First-principles data

## α-aluminium oxide, point defect Rh$_{Al}$, charge -3, spin 1/2, about C1 symmetry, nucleus: Rh with 3 O at 2.05 to 2.12 Å and 1 Al at 2.29 Å, part of the defect and with the most spin
DD-PBE0 on HSE06 geometries results
remark: transition-metal guests' couplings missed their lab check; this charge is never the stable one; the orbital term is left out, and may be large
isotropic hyperfine constant a$_{iso}$ of rhodium-103: 92.3 MHz
anisotropic ¹⁰³Rh hyperfine constant b (A∥ = a + 2b): 24.3 MHz